First-principles data

| crystal | symmetry | theory | modulus of rigidity (G) [GPa] | elastic modulus (E) [GPa] | Poisson's ratio | volumetric mass density [g/cm^3] | hydrostatic bulk modulus [GPa] | universal elastic anisotropy index | measured |
|---|---|---|---|---|---|---|---|---|---|
| SrSb3Se6 | P2_1/m, #11 | r2SCAN+rVV10 | 14.1 | 37.1 | 0.31 | 5.49 | 32.1 | 2.1 | - |
| LiCrW2O8 | C2/c, #15 | r2SCAN+U | 70.7 | 180 | 0.27 | 7.18 | 129 | 0.45 | - |
| Na4InSbO6 | C2 | r²SCAN | 57.3 | 142 | 0.24 | 4.86 | 87.6 | 0.49 | - |
| Rb3GeS3 | C2/m, #12 | r2SCAN+rVV10 | 13.3 | 33.5 | 0.26 | 3.30 | 22.7 | 0.53 | - |
| Y4Rh3Zn | P4/mmm, #123 | r²SCAN | 33.0 | 89.2 | 0.35 | 7.37 | 100 | 0.13 | - |
| Hg3S2F2 | I2_13, #199 | r²SCAN | 10.3 | 28.4 | 0.38 | 8.53 | 39.5 | 3.7 | density 8.64 g/cm³ (powder, pycnometry) |
| LaMg2Cu9 | P63/mmc | r²SCAN | 44.4 | 117 | 0.32 | 7.14 | 106 | 0.01 | - |
| Si2NCl5 | P2_1/c, #14 | r2SCAN+rVV10 | 4.5 | 11.6 | 0.29 | 2.01 | 8.9 | 1.9 | - |
| TiRh2Cu | P4/mmm, #123 | r²SCAN | 88.8 | 235 | 0.32 | 9.80 | 220 | 0.75 | - |
| TbCoSi | Pnma | r²SCAN | 63.8 | 156 | 0.22 | 8.16 | 90.3 | 1.2 | - |
| C12H22CoN4O6 | P-1 | r2SCAN+rVV10 | 8.7 | 22.5 | 0.29 | 1.67 | 17.4 | 2.6 | - |
| Cs2PdI2Br4 | I4/mmm | r2SCAN+rVV10 | 8.2 | 21.5 | 0.31 | 4.99 | 18.3 | 4.2 | - |